First-principles data

Formula & Symmetry & System & Functional & Remark & Result & measured \\
\hline
orthorhombic dichromium boride(010) slab & - & 5.5 Å thick layer & hybrid DFT (HSE06) & doubtful: it includes the strain energy of another functional's geometry & γ$_{surf}$ 3.81 J m-2 & - \\
Cd3Zn3Se5Te & Cm & In substituting for Cd (site 2 of 3), 1 in 9 & hybrid DFT (HSE06) & - & theoretical largest spacing between adjacent energy levels near the Fermi level 1.433 eV; theoretical energy separation between the highest filled and lowest empty states 0.000 eV & - \\
B3 beryllium sulfide & - & - & hybrid DFT (HSE06) & - & theoretical largest spacing between adjacent energy levels near the Fermi level 4.102 eV; theoretical energy separation between the highest filled and lowest empty states 4.102 eV & band gap 5.5 eV \\
AuSiY & P6$_{3}$mc & neutral silicon vacancy defect, simulation box of 24 atoms & optB88-vdW & - & electronic DOS in a window of about ±0.4 eV centered on the Fermi energy 0.473 states/eV per atom & - \\
Au$_{4}$Cu$_{4}$Ge & I4/mmm & - & DFT (r2SCAN) & - & electronic DOS in a window of about ±0.4 eV centered on the Fermi energy 0.287 states/eV per atom & - \\
phosphorus pentasulfide & C2/c & - & HSE06+D3(BJ) & - & theoretical largest spacing between adjacent energy levels near the Fermi level 2.538 eV; theoretical energy separation between the highest filled and lowest empty states 2.538 eV & - \\
Nb5Cr4Fe & P4/mmm & - & PET-OMat-S (machine-learned potential) & - & atomic volume 14.8 Å^3/atom & - \\
GaNi$_{8}$Pt$_{2}$(100) slab & C2/m & 12.3 Å thick layer & DFT (r2SCAN) & - & workfunction 4.87 eV & - \\
Hf$_{4}$N$_{4}$V(100) slab & I4/m & 10.3 Å thick layer & DFT (r2SCAN) & - & workfunction 2.54 eV & - \\
BaTiBi3 & P63/mmc & (10-10) surface, 13.0 Å film & hybrid DFT (HSE06) & - & workfunction 3.65 eV & - \\
Mo$_{2}$Nb$_{5}$Ti$_{5}$ & C2/m & neutral titanium vacancy defect (next to 3 Mo, 8 Nb and 3 Ti), simulation box of 36 atoms & DFT (r2SCAN) & - & average displacement of first-nearest-neighbor atoms away from the defect site -0.059 Å; largest displacement of a host atom 0.442 Å & - \\
La$_{2}$P$_{4}$Pt$_{3}$Ru & P$\bar{4}$m2 & scandium-for-lanthanum substitution, 1 out of 8 & PET-OMAD-S (machine-learned potential) & - & ΔE$_{sub}$ 1.08 eV & - \\